Calculated properties

Within r²SCAN, Co₈LaP₅ in Pmmn is found to have an electric field gradient Vzz at La of -9.34 ×10²¹ V/m², an electric field gradient asymmetry η at the lanthanum nucleus of 0.28, a La quadrupolar coupling constant CQ (absolute value) of 46.5 MHz and a highest-frequency La NQR line of 9.89 MHz.
Within r²SCAN, Al₃Ni₄Hf in R3̄m is found to have an elastic tensor component C11 of 274 GPa, an elastic tensor component C12 of 119 GPa, an elastic tensor component C13 of 129 GPa, an elastic tensor component C33 of 242 GPa, an elastic tensor component C44 of 60.4 GPa and an elastic tensor component C14 of -36.0 GPa.
Cu₅Pt₆Si in Cmmm was studied in r²SCAN, where its N_5d(EF) of Pt in states/(eV·Pt atom) equals 0.33, its N_3d(EF) of Cu in states/(eV·Cu atom) equals 0.19 and its N_3p(EF) of Si in states/(eV·Si atom) equals 0.20.
Within r²SCAN+U, CaFeSi4O10 in P4/ncc is found to have an average Ca Bader charge of 1.66 e, an average Fe Bader charge of 1.47 e, an average Si Bader charge of 3.35 e and an average O Bader charge of -1.65 e.
Within r²SCAN+rVV10, Ba4Bi2N in I4/mmm is found to have an average Ba Bader charge of 1.27 e, an average Bi Bader charge of -1.77 e and an average N Bader charge of -1.55 e.
Within r²SCAN+rVV10, Be₂(AsO₄)(OH)·2H₂O in P2₁/c is found to have an electron effective mass in a direction tilted 4 degrees from the perpendicular to the ab plane of 0.56 mₑ, an effective electron mass at 4° to the a direction of 0.59 mₑ and an electron effective mass along b of 0.60 mₑ.
orthorhombic FeLaO₃ was studied in r²SCAN+U, where its valence-band separation Ev1 − Ev2 within the VBM spin channel equals 0.00 eV.
Within r²SCAN, NpRh₂Rb₂S₆ in C2/m is found to have an average Rb Bader charge of 0.82 e, an average Rh Bader charge of 0.60 e, an average Np Bader charge of 1.98 e and an average S Bader charge of -0.80 e.
C6H12N2S4 in C2/m was studied in r²SCAN+rVV10, where its conduction-band effective mass equals 0.93 mₑ.
C₅H₅AlBr₃N in P2₁/c was studied in HSE06, where its computed minimum vertical gap between the valence and conduction bands equals 4.72 eV and its computed electronic band gap Eg with SOC included equals 4.66 eV.
MgIn8Ga2 in Cmmm was studied in r²SCAN, where its DOS at EF equals 0.47 per eV per atom.
Within r²SCAN, CuCoSc₂ in P4/mmm is found to have a largest spin magnetic moment in an atom-centered sphere of 1.32 μB.
Hg₃SrCs₄F₁₂ in Im3̄m was studied in HSE06, where its computed electronic band gap Eg with SOC included equals 3.30 eV.
Within HSE06, BiTl₂CsBr₆ in R3 is found to have a computed band gap Eg of 3.8 eV.
Al₈HfY₃ in R3m was studied in r²SCAN, where its mean Y Bader volume equals 16.6 Å3, its mean Hf Bader volume equals 19.8 Å3 and its mean Al Bader volume equals 20.3 Å3.
Within r²SCAN+rVV10, HfLa₂CaAs₄ in P2/m is found to have an interband part of Im ε(ω) at a photon energy of 3 eV of 9.6 and an interband part of Im ε(ω) at a photon energy of 5 eV of 8.7.
AuYS₂ in Pnma was studied in r²SCAN, where its nearest-neighbour Au–S distance equals 2.30 Å and its nearest-neighbour Y–S distance equals 2.75 Å.
RhF₃ in Pnma was studied in r²SCAN shifted to the HSE06 gap, where its zero-frequency electronic refractive index equals 2.06, its optical dielectric constant equals 4.23, its index of refraction at 589 nm equals 2.18, its double refraction at long wavelengths equals 0.036, its optical birefringence at 589 nm equals 0.045 and its Abbe number Vd equals 9.6.
Ba2Fe2As4O11 in I4/mcm was studied in HSE06, where its computed band gap Eg equals 3.8 eV.
NdGeSi in Imma was studied in r²SCAN, where its ε1 at 633 nm equals -6.9 and its absorptive part ε2 of the complex permittivity for 633 nm light equals 19.
LaCo2Si4 in Pnma was studied in r²SCAN, where its N_5d(EF) of La in states/(eV·La atom) equals 0.32, its N_4f(EF) of La in states/(eV·La atom) equals 0.076, its N_3d(EF) of Co in states/(eV·Co atom) equals 0.50 and its N_3p(EF) of Si in states/(eV·Si atom) equals 0.14.
Within r²SCAN, SnZnF₄ in P1̄ is found to have a mean Zn Bader volume of 8.6 Å3, a mean Sn Bader volume of 20.2 Å3 and a mean F Bader volume of 13.2 Å3.
SnIn₂Pd₄La in R3̄m was studied in r²SCAN, where its ε1 at 633 nm equals -7.1 and its absorptive part ε2 of the complex permittivity for 633 nm light equals 8.3.
Within r²SCAN, Pt₂MoGeSi₂ in Pmc2₁ is found to have a mean Mo Bader volume of 14.7 Å3, a mean Pt Bader volume of 19.6 Å3, a mean Ge Bader volume of 14.3 Å3 and a mean Si Bader volume of 11.2 Å3.